DFT results

Q: What does transition-state theory on RPBE//r2SCAN+rVV10 give for the reaction SiH2Cl2(g) → SiH2Cl* + Cl* (dissociative adsorption) at neighbouring atoms of two dimers in one row (bare Si and bare Si) on H/Si(001)-(2×1), H-covered everywhere but the reaction site (2.36 nm² supercell) (remark: r2SCAN+rVV10 missed its lab check on barriers)?
A: The base-10 logarithm of the per-site rate (s⁻¹, per free site) of barrier crossing from the gas at 1 Torr and 400 °C is -2.9, the base-10 logarithm of the per-site rate (s⁻¹, per free site) of barrier crossing from the gas at 1 Torr and 600 °C is -1.8, the base-10 logarithm of the per-site rate (s⁻¹, per free site) of barrier crossing from the gas at 1 Torr and 800 °C is -1.1 and the base-10 logarithm of the per-site rate (s⁻¹, per free site) of barrier crossing from the gas at 1 Torr and 1000 °C is -0.6.